Compound  Space group  Functional  E_f [eV per atom]
Ta2HfCaO8  C2/c, no. 15  DFT-HSE06  -3.24
SiOS  C2  r2SCAN+rVV10  -1.83